DFT results

P diffusion along the Σ5 (310)[001] symmetric tilt grain boundary in fcc Ir / r2SCAN (remark: this method missed its lab check) / activation energy including any defect formation (along [001]) 1.61 eV / activation energy including any defect formation (along [1-30]) 1.64 eV / activation energy in the easiest direction minus the bulk's -0.52 eV / activation energy in the easiest direction minus the bulk's, plus the segregation energy -2.88 eV
manganese diffusion along the Σ5 (310)[001] symmetric tilt grain boundary in fcc copper / RPBE (remark: the same calculation in r2SCAN missed its lab check) / activation energy including any defect formation (along [001]) 1.19 eV / activation energy including any defect formation (along [1-30]) 1.29 eV / activation energy in the easiest direction minus the bulk's -0.46 eV / activation energy in the easiest direction minus the bulk's, plus the segregation energy -0.83 eV
self-diffusion of Ru along the hcp-Ru (10-13)/[1-210] symmetric tilt GB / PBEsol (remark: the same calculation in r2SCAN missed its lab check) / activation energy including any defect formation (along [1-210]) 3.15 eV / activation energy including any defect formation (along [30-3-2]) 4.93 eV / activation energy in the easiest direction minus the bulk's -2.41 eV
iridium diffusion along the Σ5 (210)[001] symmetric tilt grain boundary in fcc rhodium / r2SCAN (remark: this method missed its lab check) / activation energy including any defect formation (along [001]) 2.22 eV / activation energy including any defect formation (along [1-20]) 2.53 eV
carbon diffusion along the Σ=13 (510)[001] symmetric tilt boundary of body-centred cubic Mo / r2SCAN (remark: this method missed its lab check) / activation energy including any defect formation (along [001]) 1.56 eV / activation energy including any defect formation (along [1-50]) 3.11 eV / activation energy in the easiest direction minus the bulk's 0.24 eV / activation energy in the easiest direction minus the bulk's, plus the segregation energy -2.41 eV
Zr diffusion in the fcc Al matrix, away from grain boundaries / r2SCAN (remark: this method missed its lab check) / activation energy including any defect formation 1.91 eV
B diffusion along the Σ5 (001) twist grain boundary in bcc W / r2SCAN (remark: this method missed its lab check) / activation energy including any defect formation (along [310]) 2.27 eV / activation energy including any defect formation (along [-130]) 2.27 eV / activation energy in the easiest direction minus the bulk's 0.57 eV / activation energy in the easiest direction minus the bulk's, plus the segregation energy -3.94 eV